Computed values

With HSE, we obtain for a neutral vacancy on the Al sublattice in Ca<sub>2</sub>LaAlN (space group No. 123) (30-atom supercell) a DOS within ~0.4 eV of E<sub>F</sub> of 0.495 states/eV per atom.